Calculated properties

Crystal & Space group & Case & Functional & Remark & Result \\
\hline
TiPd9Al2 & P4/mmm & neutral antisite Pd on the Al sublattice, 48-atom supercell & r2SCAN & - & mean density of states in a window of roughly ±0.4 eV centred on E_F 0.686 states/eV per atom \\
Y3Au5(10-10) & P-62m & slab thickness = 18.9 Å & PBEsol & - & work function φ 3.53 eV \\
In2AlN2As & P3m1 & S substitutional on As, 1/4 substitution & HSE06 & - & mean density of states in a window of roughly ±0.4 eV centred on E_F 0.057 states/eV per atom \\
Cs2CaCd2S4(010) & C2/m & slab thickness = 4.2 Å & MS1 & doubtful: it includes the strain energy of another functional's geometry & surface energy γ 0.43 J/m2 \\
Y6Te3Se2 & C2/m & S substitutional on Se, 1/6 substitution & PET-OMat-S (machine-learned potential) & - & substitutional energy -0.42 eV \\
ordered Hf0.5Ti0.5PtSe4 & - & Al substitutional on Pt (site 1 of 2) in a sheet, 1/4 substitution & HSE06 & - & calculated maximum bandgap in the neighbourhood of the Fermi energy 1.084 eV; calculated electronic gap between occupied and empty levels 0.000 eV \\
Pd5Ag2Au & Cmmm & - & HSE06 & - & V/N 15.9 A^3/atom \\
ordered Hf0.5Zr0.5N(11-20) & P-6m2 & slab thickness = 9.4 Å & PBEsol & - & surface energy γ 2.82 J/m2 \\